Calculated properties

Compound, Space group, Functional, Volume per atom [Å^3/atom]
V3FePd12, P4/mmm, r²SCAN, 15
Se2F, P1, r²SCAN+rVV10, 22
orthorhombic IrNi, "Pmma, no. 51", r²SCAN, 12
monoclinic CuPdTe₂, "C2/m, no. 12", r²SCAN, 23
trigonal Bi₂Br₆Cl₃Cs₃, "P3̄m1, no. 164", r²SCAN+rVV10, 36
orthorhombic In₃Ti₂Zn₃, "Pmmm, no. 47", r²SCAN, 18
Sc4N2Te3, Pnma, r²SCAN, 23
orthorhombic Ca₂In₃Sc, "Cmmm, no. 65", r²SCAN, 26